Compound & Symmetry & Theory & Result \\
\hline
CaNi2Rh3 & P6/mmm & r²SCAN & real part of the relative permittivity at 633 nm -15; imaginary dielectric function ε2(633 nm) 25 \\
CsKPtSe2 & Imm2 & r2SCAN+rVV10 shifted to the HSE06 gap & long-wavelength limit of the optical refractive index n∞ 2.38; clamped-ion dielectric permittivity ε(∞) 5.66; 589 nm refractive index 2.58; long-wavelength birefringence 0.617; optical anisotropy Δn (589 nm) 0.832; optical absorption edge at 1 μm⁻¹ (direct transitions only) 2.69 eV \\